DFT results

Within DFT-PBEsol, Sn$_{2}$GeSTe$_{2}$ (P3m1, No. 156) is found to have a G$_{H}$ of 27.66 GPa, a Hill-averaged Young's modulus of 68.60 GPa, a stiffness matrix element C11 of 90.42 GPa, a stiffness matrix element C12 of 25.57 GPa and a stiffness matrix element C13 of 30.12 GPa.